Computed values

hydroxylated monoclinic HfO$_2$($\bar{1}$11) slab with a terminal OH density of 2.3 nm⁻² and a bridging OH density of 2.3 nm⁻², tricarbonyl(2,3-dimethylbutadiene)ruthenium adsorbed, 1.31 nm² surface unit cell by HSE06-D3(BJ)//r2SCAN+rVV10 (remark: not checked against measurements) => molecular adsorption energy (negative if bound) -1.12 eV